Simulation summary

tetragonal (P42/nmc) Hf0.25Zr0.75O2 with La on 12.5% of the cation sites and compensating vacancies on 3.12% of the O sites (stress-free, one quasi-random Zr21Hf7La4O62 cell) was studied in r2SCAN+rVV10 (remark: not checked against measurements; the tetragonal cell is distorted, and is tetragonal only on average), where its average high-frequency dielectric constant ε∞ equals 4.92.

P21/c Hf0.5Zr0.5O2 co-doped with 6.25% Al on the cation sublattice and 3.12% Cl on the anion sublattice (fully relaxed, single Hf15Zr15Al2O62Cl2 SQS) was studied in r2SCAN (remark: not checked against measurements), where its average high-frequency dielectric constant ε∞ equals 4.63.

Within r2SCAN+rVV10, monoclinic (P21/c) Hf0.25Zr0.75O2 with Mg on 3.12% of the cation sites and compensating vacancies on 1.56% of the O sites (stress-free, one quasi-random Zr24Hf7MgO63 cell) (remark: not checked against measurements) is found to have an average high-frequency dielectric constant ε∞ of 4.74.

Within HSE06, P42/nmc tetragonal Hf0.5Zr0.5O2:(La,Cl), La on 6.25% of cation sites, Cl on 3.12% of anion sites (fully relaxed, single Hf15Zr15La2O62Cl2 SQS) (remark: not checked against measurements; the tetragonal cell is distorted, and is tetragonal only on average) is found to have an average high-frequency dielectric constant ε∞ of 4.54.

polar orthorhombic (Pca21) Hf0.5Zr0.5O2 with Ge on 6.25% of the cation sites and Ce on 6.25% of the cation sites (stress-free, one quasi-random Hf14Zr14Ge2Ce2O64 cell) was studied in r2SCAN+rVV10 (remark: not checked against measurements), where its average high-frequency dielectric constant ε∞ equals 4.99.

Within HSE06, ZrO2:Sr,W (6.25 and 6.25 cat%, respectively) in the monoclinic P21/c phase (fully relaxed, single Zr28Sr2W2O64 SQS) (remark: not checked against measurements) is found to have an average high-frequency dielectric constant ε∞ of 4.54.

Within r2SCAN+rVV10, Sc- and H-doped o-HfO2 (Pca2₁), Sc on 6.25% of cation sites and H on 3.12% of anion sites (fully relaxed, single Hf30Sc2O62H2 SQS) (remark: not checked against measurements) is found to have an average high-frequency dielectric constant ε∞ of 4.74.

Within LDA, monoclinic P21/c Hf0.25Zr0.75O2 with 6.25% cation-site Ga doping and 1.56% of O sites vacant for charge compensation (fully relaxed, single Zr23Hf7Ga2O63 SQS) (remark: not checked against measurements) is found to have an average high-frequency dielectric constant ε∞ of 5.15.

HfO2:Al,W (6.25 and 3.12 cat%, respectively) in the monoclinic P21/c phase (fully relaxed, single Hf29Al2WO64 SQS) was studied in HSE06 (remark: not checked against measurements), where its average high-frequency dielectric constant ε∞ equals 4.27.

Within PBEsol, cation-codoped polar orthorhombic Hf0.5Zr0.5O2 containing Mg (6.25% of cation sites) and Nb (12.5% of cation sites) (fully relaxed, single Hf13Zr13Nb4Mg2O64 SQS) (remark: not checked against measurements) is found to have an average high-frequency dielectric constant ε∞ of 5.47.

Within r2SCAN+rVV10, monoclinic P21/c Hf0.75Zr0.25O2 with 3.12% cation-site Ca doping and 1.56% of O sites vacant for charge compensation (fully relaxed, single Hf23Zr8CaO63 SQS) (remark: not checked against measurements) is found to have an average high-frequency dielectric constant ε∞ of 4.60.

the tetragonal (P42/nmc) phase of ZrO2 doped with Y on 12.5% of cation sites, with 3.12% of the O sites vacant for charge compensation (polar-phase (001) in-plane lattice, ε∥ = -2%, this phase in its lowest-energy epitaxial orientation, single quasirandom Zr28Y4O62 supercell) was studied in PBEsol (remark: not checked against measurements), where its average high-frequency dielectric constant ε∞ equals 5.41.